{"compound": "ZnBF5", "space_group": "No. 15", "system": "Au-for-Zn substitution (Au_Zn), on 1 of 4 sublattice sites", "method": "r²SCAN+D4", "net spin moment of the cell [μB]": 1, "largest spin moment on one atom [μB]": 0.573}
{"compound": "Ba2SrCl6", "space_group": "No. 189", "system": "I-for-Cl substitution (I_Cl) (12-fold site), on 1 of 36 sublattice sites", "method": "HSE06", "lattice constant a [Å]": 8.105, "lattice constant c [Å]": 4.519, "mean distance from the doped site to its 12 nearest neighbours [Å]": 3.550, "change in volume per atom [%]": 1.694}